{"compound": "amorphous HfO2 layer between (001)-oriented TiN electrodes", "system": "O atom (bonded to 3 Hf at 1.97 to 2.28 Å; 2.5 Å from the defect's centre; 4.2 Å into the amorphous HfO2 from the electrode's outer plane) at an O vacancy (2.2 Å into the amorphous HfO2 from the electrode's outer plane) in a stack", "method": "r2SCAN ΔSCF", "remark": "atoms' shifts narrowly missed their lab check; one small model of the interface; the stack has a lower, rebuilt form; includes a wider rearrangement of the stack; atoms move off their sites", "O 1s binding energy shift with respect to the same atom without the defect [eV]": -0.02}
{"compound": "W substituting for Al at the coincidence interface of RuAl(110) with Ta-terminated WC-type TaN(0001)", "system": "one solute atom per 1.51 nm², matched at 6:10 surface cells, rotated by 24.7°, TaN strained by 1.6% and -0.5%", "method": "RPBE", "remark": "not checked against measurements; an idealized interface, with no sites tried inside the TaN", "solute segregation energy to the energetically preferred site from a substitutional site in bulk RuAl (negative if bound) [eV]": 0.11}
{"compound": "alpha-Al2O3", "space_group": "R-3c", "system": "Ge on Al's site next to N on O's site, in its lowest form at each charge", "method": "DD-r2SCAN", "remark": "the supercell may bias an open shell's anisotropy; not checked against measurements", "minimum principal component of the elastic dipole tensor, charge state +1, Fermi level at the valence band maximum (positive for expansion) [eV]": 1.8, "intermediate principal value of the force dipole tensor (elastic dipole, positive for dilation of the crystal) in the +1 charge state, EF at the valence band top [eV]": 5.2, "maximum principal elastic dipole, charge +1, EF − E_VBM = 0 (positive for expansion) [eV]": 11.4}
{"compound": "Cu(cyclo[CH2CH2CHCHCH2CHCHCH])(hfac) adsorbed on Al/Cu-terminated η2-CuAl(001) (axes b < c < a)", "system": "hfac: hexafluoroacetylacetonate", "method": "rev-vdW-DF2", "remark": "close to its periodic image, so may depend on the cell's size", "shortest Cu-Cu bond length at the adsorbate/surface interface [Å]": 2.43, "smallest bond length between Cu of the adsorbate and Al of the surface [Å]": 2.50, "smallest bond length between C of the adsorbate and Al of the surface [Å]": 2.12, "smallest bond length between O of the adsorbate and Al of the surface [Å]": 1.77, "r_max(C–C), adsorbate-internal bonds [Å]": 1.54, "d(Cu–C) in the adsorbate [Å]": 2.20}
{"compound": "amorphous SiO2 with 4.1 OH per nm²", "system": "etch step (*O)3SiF + CF2(g) → (*O)2SiF-CF2-*O (CF2 inserting into the Si-O back bond), at a site with one Si that starts bonded to F at 1.58, O at 1.60, O at 1.61 and O at 1.63 Å, whose 1.60 Å bond breaks, 1.45 nm² cell", "method": "transition-state theory on HSE06-D3(BJ)//r2SCAN+rVV10 with a CCSD(T) cluster correction", "remark": "r2SCAN+rVV10 missed its lab check on barriers; one patch of a glass that a learned potential made; one site of one small amorphous model; the reference surface relaxed to a lower form; the surface is metastable, as it has a lower form", "log10 reaction rate (s⁻¹ per free site, from gas, 1 Torr, 25 °C)": -14.0, "log10 reaction rate (s⁻¹ per free site, from gas, 1 Torr, 250 °C)": -7.7, "log10 reaction rate (s⁻¹ per free site, from gas, 1 Torr, 600 °C)": -4.2}
{"compound": "Ni-terminated δ-Ni2Si(100) with subsurface interstitial O", "system": "lattice setting b < a < c, 1.9 × 10¹⁴ O atoms/cm², most stable site at depth 2.15–4.3 Å", "method": "rev-vdW-DF2", "frozen-host frequency of the lowest-lying of the three vibrational modes of the oxygen atom [cm⁻¹]": 184, "O vibrational frequency (second highest of three modes, frozen lattice) [cm⁻¹]": 348, "highest of the three vibrational frequencies of O (host atoms fixed) [cm⁻¹]": 525}
{"compound": "A-type La2O3", "system": "H–Hf defect pair (H(i)–Hf(La)), charge 0, at a 4-fold site of O, Cs symmetry, local vibrational mode: the 2nd highest of 5", "method": "DFT-r2SCAN", "fraction of the mode's kinetic energy localized on the defect's H atom": 0.93, "angle between the c axis and the displacement of the defect H atom [deg]": 82}
{"compound": "gaseous CoCp(C2H4)", "system": "name: (cyclopentadienyl)(ethylene)cobalt", "method": "binary-encounter-Bethe (BEB) theory on G0W0 levels//ωB97X-D3(BJ)", "remark": "not checked against measurements", "electron-impact total ionization cross section (TICS) at 50 eV [Å²]": 20.3, "electron-impact total ionization cross section (TICS) at 70 eV [Å²]": 21.7, "electron-impact total ionization cross section (TICS) at 100 eV [Å²]": 21.5, "electron-impact total ionization cross section (TICS) at 200 eV [Å²]": 17.8, "electron-impact total ionization cross section (TICS) at 500 eV [Å²]": 10.9, "electron-impact total ionization cross section (TICS) at 1000 eV [Å²]": 6.76}
{"compound": "GaAs(110) surface carrying 26.6 adsorbed oxygen atoms per nm², with no adsorbates beforehand", "system": "1.35 nm² supercell", "method": "r2SCAN+rVV10", "remark": "a rebuilt layer, which a real surface needn't reach", "mean Bader charge (added O bonded to 1 As and 1 Ga, with at least one of those over 0.6 Å above it) [e]": -1.26, "mean O-As bond length (added O bonded to 1 As and 1 Ga, with at least one of those over 0.6 Å above it) [Å]": 1.763, "mean O-Ga bond length (added O bonded to 1 As and 1 Ga, with at least one of those over 0.6 Å above it) [Å]": 1.825}
{"compound": "the 180° domain wall on (010) in polar orthorhombic (Pca21) Hf0.375Zr0.625O2", "system": "with the tetragonal pattern reversed and the polar layers in register, which is locally Pbca, one random arrangement of 168 sites", "method": "HSE06 on r2SCAN+rVV10 geometries", "remark": "not checked against measurements", "domain wall formation energy (DWE) [mJ/m²]": -9}
{"compound": "4H-SiC", "space_group": "P63mc", "system": "As on Si's site next to a vacancy of Si, 4H polytype, charge -3, on the Si site with 4 C at 1.88 to 1.89 Å and the Si site with 4 C at 1.89 to 1.90 Å, atom: As with 4 C at 1.82 to 1.96 Å, part of the defect", "method": "DFT-r2SCAN", "ground-state q_Bader(As) [e]": 1.32}
{"compound": "cubic RuSi", "space_group": "Pm-3m, #221", "system": "additional atom of niobium, occupying a Si site after displacing its Si atom", "method": "DFT-r2SCAN", "Nb magnetic moment [Bohr magnetons]": 0, "trace of the relaxation volume tensor [Å3]": 32.6, "minimum Nb-Si distance [Å]": 2.57, "minimum Nb-Ru distance [Å]": 2.65}
{"compound": "amorphous form of InGaZnO4", "system": "O atom (bonded to 2 In and 1 Ga; 2.88 Å from the defect) at an O vacancy with one H 3.5 Å away (charge -1; as H on metal; the missing O was bonded to 3 In and 1 Ga; the metals nearest to the vacant site are In at 1.6 Å, In at 1.8 Å, In at 2.2 Å, Zn at 3.5 Å and Ga at 3.6 Å)", "method": "DFT-r2SCAN", "remark": "such values missed their lab check; a learned potential made the glass; metals trap two of the electrons, and in HSE06 such forms are almost never as stable as charge +1", "¹⁷O NMR quadrupolar coupling parameter C_Q [MHz]": 4.06, "asymmetry ηQ of the quadrupole coupling tensor": 0.15}
{"compound": "AlN(0001) carrying 3 F per 4 outermost Al", "system": "recoil ejection of AlF from the surface, kick along the outward surface normal applied to AlF as a unit, bridging ligands included, 3 Al-N, 1 Al-F and 1 F-Al surface bonds, Al 1.69 Å beneath the topmost atom, 1.00 nm² supercell, T = 0 K", "method": "r2SCAN molecular dynamics", "remark": "not checked against measurements", "estimated outward translational kinetic energy of emitted AlF2 far from the surface, given a recoil of 13.12 eV [eV]": 0.33, "estimated outward translational kinetic energy of emitted AlF2 far from the surface, given a recoil of 13.89 eV [eV]": 1.09, "estimated outward translational kinetic energy of emitted AlF2 far from the surface, given a recoil of 16.88 eV [eV]": 3.91}
{"compound": "C-type Y2O3", "system": "Zr–Si defect pair (ZrY–SiY), charge +1, spin 1/2, on the Y site with 6 O at a mean 2.28 Å and the Y site with 6 O at a mean 2.28 Å, about C1 symmetry, nucleus: O with 1 Zr at 2.19 Å and 3 Y at 2.25 to 2.34 Å, 2.19 Å from the atom with the most spin", "method": "PBEsol on HSE06 geometries", "remark": "this charge is never the stable one", "isotropic hyperfine parameter a for ¹⁷O [MHz]": -8.49, "anisotropic part b of the ¹⁷O hyperfine interaction (A∥ = a_iso + 2b) [MHz]": -2.10, "nuclear quadrupole coupling constant of ¹⁷O [MHz]": -1.07, "local spin population from Voronoi analysis [electrons]": 0.043}
{"compound": "diamond-cubic Ge", "space_group": "Fd-3m", "system": "Y on Ge's site, at the measured lattice, charge 0, spin 1/2, about C3v symmetry, nucleus: Ge with 4 Ge at 2.46 to 2.52 Å, 2.52 Å from the atom with the most spin, mean of 3 alike", "method": "DD-PBE0 on HSE06 geometries", "remark": "this charge is never the stable one; probably depends on the cell's size; sensitive to the k-mesh", "local spin population from Voronoi analysis [electrons]": 0.030}
{"compound": "single Ag interstitial in H-free a-SiOC containing 9% C", "system": "+1 charge state, Fermi level at the middle of the gap, averaged over supercells using the most stable site in each", "method": "PBEsol on r2SCAN geometries", "remark": "not checked against measurements; the glass is a bond-switching model", "heat of solution relative to bulk Ag [eV]": 2.03, "solution energy relative to a free silver atom [eV]": -1.05}
{"compound": "lone Rh adatom at a square-microfaceted A step on Os(0001)", "method": "transition-state theory on r2SCAN+rVV10", "remark": "this method missed its lab check on barriers", "hop frequency per pathway for crossing the descending step at 25 °C [s⁻¹]": 0.85, "hop frequency per pathway for crossing the descending step at 100 °C [s⁻¹]": 280, "hop frequency per pathway for crossing the descending step at 250 °C [s⁻¹]": 210000, "hop frequency per pathway for crossing the descending step at 400 °C [s⁻¹]": 8.2e+06}
{"compound": "structurally rearranged amorphous Si3N4 surface bearing NH2 and NH groups", "system": "one impact of a neutral 5 eV O atom, incident along the normal, aimed at a point 0.1 Å from the highest Si atom, on a line that passes 0.60 Å from H 0.7 Å above the top and 0.66 Å from N at the top, slab at 0 K", "method": "DFT-r2SCAN", "remark": "not checked against measurements; a longer run might end differently; one trajectory, not a mean; a learned potential made the glass", "permanent energy change from the O impact (relaxed slab with the O and any ejected species at rest, vs. untouched slab and free projectile) [eV]": -2.31}
{"compound": "third transition state in the aqueous cleavage of the Si-O bond of Si(OSiH3)2(O⁻)-OSiH3 (a cluster model of SiO2 in an alkali) by HF with H3O⁺", "system": "3 further explicit waters, etchant at 1 mol/L, its parts already together, associative path; at this point: Si-O breaks", "method": "ωB97M-V/SMD//B3LYP-D4", "Wiberg bond index of the Si–O bond to the leaving group": 0.19, "IAO charge on the central Si atom [e]": 1.94, "q_IAO(leaving O) [e]": -0.87}
{"compound": "In-Ga-O in the amorphous phase (In:Ga at. ratio 1:2)", "system": "O atom (bonded to 3 Ga; 2.33 Å from the defect) at an O vacancy holding one H (charge -1; as H on metal; the missing O was bonded to 2 Ga; nearest metals Ga at 1.4 Å, Ga at 1.7 Å, Ga at 2.6 Å, In at 2.9 Å and In at 3.5 Å)", "method": "HSE06 on r2SCAN geometries", "remark": "such values missed their lab check; a learned potential made the glass; metals trap two of the electrons, and in HSE06 such forms are almost never as stable as charge +1", "¹⁷O NMR quadrupolar coupling parameter C_Q [MHz]": 4.52}
{"compound": "reaction Rh(C2H4)2(acac)* + O* → Rh(CH3C(O)CHC(CH2)O)(C2H4)2* + OH* on Rh(111) precovered with 7.6 O per nm²", "system": "1.57 nm² cell, acac: acetylacetonate", "method": "r2SCAN+rVV10//rev-vdW-DF2", "remark": "the same calculation in rev-vdW-DF2 missed its lab check on clean surfaces' barriers; the layer has a lower arrangement that the search missed; the layer rearranges into a higher form than its reference, and a lower one may exist; the search may have missed a lower arrangement of the layer; the slab's lower magnetic state isn't used; it binds differently on the clean surface; the clean surface's cell may differ in width", "transition-state energy relative to that on the clean surface, both referenced to the gas phase [eV]": 1.84}
{"compound": "isolated Co adatom on Cl-terminated Si(100)-(2×1) (one Cl per dimer atom)", "method": "HSE06//r2SCAN+rVV10", "remark": "the same calculation in r2SCAN+rVV10 missed its lab check on barriers; it lies within the top layers, so is no ordinary adatom; the saddle lies beneath the surface; functionals disagree on its spin", "adatom migration barrier for hopping in the most favourable direction [eV]": 0.760}
{"compound": "cubic WN", "space_group": "Pm-3m, #221", "system": "Sc at an interstitial site (Sc(i))", "method": "RPBE on r2SCAN geometries", "remark": "not checked against measurements", "dissolution energy of Sc, referenced to bulk Sc [eV]": -2.12}